First-principles data

When FePt2In (P4/mmm) is calculated with HISS (remark: not the ground state), the volume is 16.0 Å³ per atom.